First-principles data

We ran DFT-r2SCAN on a neutral O vacancy (V$_{O}$) (site 1 of 7) in LiCrP$_{2}$O$_{7}$ in P2$_{1}$ (44-atom cell) and found that its M$_{tot}$ per cell is 12 Bohr magnetons and its maximum atom-resolved spin moment is 2.620 Bohr magnetons.